Simulation summary

A Cl atom (bonded to Si; Cl-Si 2.28 Å; one of 2 alike) of intact adsorbed Si2Cl6 on β-Si3N4(0001) (6.0 NH2/nm², 6.0 NH/nm²) (coverage 0.67 per nm²) was studied in HSE06 ΔSCF on r²SCAN+rVV10 geometries (remark: its lab check passed, but had no case like this), where its core-level Cl 2p3/2 binding energy (from the vacuum level of the adsorbate-free surface, calibrated to one measured line) equals 202.28 eV. A Cl atom (in Cl3Ta; bonded to Ta) of reacted TaCl5 (split into Cl3Ta (on Ni and Si) and 2 × Cl (on Si)) on bare, unpassivated NiSi(010) (space group No. 62, Pnma setting, b shortest) (coverage 0.89 per nm²) was studied in r²SCAN ΔSCF on r²SCAN+rVV10 geometries (remark: its lab check passed, but had no case like this; the thin slab distorts; the surface is metastable, as it has a lower form; other products may be lower), where its core-level Cl 2p3/2 binding energy (from the Fermi level, calibrated to one measured line) equals 198.76 eV. Within r²SCAN ΔSCF on r²SCAN+rVV10 geometries, a Cl atom (in CH3Cl2Si; bonded to Si) of reacted SiMeCl3 (split into CH3Cl2Si (on Cu) and Cl (on Cu)) on bare Cu(111) surface (coverage 1.14 per nm²) (remark: its lab check passed, but had no case like this; other products may be lower) is found to have a core-level Cl 2p3/2 binding energy (from the Fermi level, calibrated to one measured line) of 198.89 eV. A Cl atom (bonded to In; accepting an H bond from O; one of 3 alike) of intact adsorbed InCl3 on hydroxylated α-Al2O3(0001), with 15.3 bridging OH per nm² (coverage 0.73 per nm²) was studied in HSE06 ΔSCF on r²SCAN+rVV10 geometries (remark: its lab check passed, but had no case like this), where its core-level Cl 2p3/2 binding energy (from the vacuum level of the adsorbate-free surface, calibrated to one measured line) equals 202.42 eV. A Cl atom (bonded to Al; one of 3 alike) of intact adsorbed AlCl3 on (2×1)-reconstructed Si(100) surface with one Si–OH and one Si–H per dimer, all Si–OH on the same side of the row (coverage 0.85 per nm²) was studied in HSE06 ΔSCF on r²SCAN+rVV10 geometries (remark: its lab check passed, but had no case like this), where its core-level Cl 2p3/2 binding energy (from the vacuum level of the adsorbate-free surface, calibrated to one measured line) equals 203.48 eV. A Cl atom (bonded to 2 Zr of the surface) of reacted SiMe3Cl (split into C3H9Si (on O) and Cl (on Zr)) on pristine (-111) facet of m-ZrO2 (coverage 0.75 per nm²) was studied in r²SCAN ΔSCF on r²SCAN+rVV10 geometries (remark: its lab check passed, but had no case like this; other products may be lower), where its core-level Cl 2p3/2 binding energy (from the vacuum level of the adsorbate-free surface, calibrated to one measured line) equals 203.14 eV. A Cl atom (bonded to 3 Ru of the surface; one of 2 alike) of the adsorbed product of the step SiH2Cl* → SiH2* + Cl* (earlier: SiH2Cl2 dissociates at its bond to Cl) on bare Ru(0001) surface (coverage 0.99 per nm²) was studied in r²SCAN ΔSCF on r²SCAN+rVV10 geometries (remark: its lab check passed, but had no case like this; two H had left the Si atom beforehand, which the equation doesn't show; the product may have lower forms), where its core-level Cl 2p3/2 binding energy (from the Fermi level, calibrated to one measured line) equals 198.73 eV. Within PBEsol ΔSCF on r²SCAN+rVV10 geometries, a Cl atom (in ClMoO2; bonded to Mo) of the adsorbed product of the step MoO2Cl2 → MoO2Cl* + Cl* on clean Ge(100)-p(2×2) with buckled dimers (coverage 0.78 per nm²) (remark: its lab check passed, but had no case like this; the product may have lower forms; less sure, as electrons probably drifted into a level that the hole pulls down) is found to have a core-level Cl 2p3/2 binding energy (from the vacuum level of the adsorbate-free surface, calibrated to one measured line) of 203.46 eV.